Computed values

orthorhombic H4 La1 N12 P6 (Aem2) by DFT-r2SCAN => E_hull 48 meV per atom, cohesive energy of the solid 4.59 eV atom⁻¹, ρ 3.34 g/cc
Y3AuN (Pm-3m) by DFT-r2SCAN => cell volume per atom 21.3 Å^3/atom